Computed values

| crystal | symmetry | system | functional | remark | result |
|---|---|---|---|---|---|
| HfO2 | Pca21 | Si–N complex (Si(Hf)–N(O)), charge 0, spin 1/2, on the O site with 3 Hf at a mean 2.10 Å, about C1 symmetry, nucleus: Hf with 6 O at 2.10 to 2.22 Å and 1 N at 2.24 Å, 2.24 Å from the atom with the most spin | DD-PBE0 on HSE06 geometries | this charge is never the stable one; the electron may be partly the host's own | integrated spin magnetization in the atom's Voronoi volume -0.003 electrons |
| 4H-SiC | P63mc | N–Cl complex (N(C)–Cl(C)), 4H polytype, charge +1, spin 1/2, on the hexagonal site of C and the hexagonal site of C, about C1 symmetry, nucleus: C with 4 Si at 1.83 to 1.90 Å, 1.83 Å from the atom with the most spin | r²SCAN on HSE06 geometries | - | integrated spin magnetization in the atom's Voronoi volume 0.029 electrons |
| diamond cubic Si | - | Ga–Au complex (Ga(Si)–Au(Si)), charge +1, spin 1/2, about Cs symmetry, nucleus: Si with 4 Si at 2.36 Å, 3.78 Å from the atom with the most spin | HSE | - | integrated spin magnetization in the atom's Voronoi volume 0.021 electrons; s-projected spin magnetization within the atom's PAW sphere 0.001 electrons; p contribution to the site's PAW-sphere spin magnetisation 0.009 electrons; d-orbital spin population in the atom's PAW sphere 0.001 electrons |